Calculated properties

crystal; space group; theory; highest principal refractive index at 1310 nm
S1 Sc2 Se2; C2/m; r2SCAN with the gap of HSE06, with independent particles; 2.85
Ba2 Cu2 S3; C2/m; r2SCAN with the gap of HSE06, with independent particles; 2.59
Zn4O3S; I-42m; r2SCAN with the gap of HSE06, with independent particles; 2.14
Ag1 Al1 S1 Se1; I2₁2₁2₁; r2SCAN with the gap of HSE06, with independent particles; 2.39
Li2BeSiO4; C2221; r2SCAN with the gap of HSE06, with independent particles; 1.61
CdI2-type MgBr2; P-3m1; r2SCAN with the gap of HSE06, with independent particles; 1.87
K2NaGaAs2; Ibam; r2SCAN with the gap of HSE06, with independent particles; 2.85